Simulation summary

r²SCAN+rVV10 predicts that Cd3BeSe4 [P-43m] has a mean atomic volume of 25 Å³/atom.
r²SCAN+U predicts that Sr2Ni(SeO3)3 [P-1] has a mean atomic volume of 15 Å³/atom.